First-principles data

crystal	symmetry	theory	remark	net spin moment [μ_B/atom]
Al$_3$Co$_2$	P$\bar{3}$m1	r2SCAN	the magnetic order is undecided	0.21
CaFeSi2O6	C2/c	r2SCAN+U+rVV10	-	0.00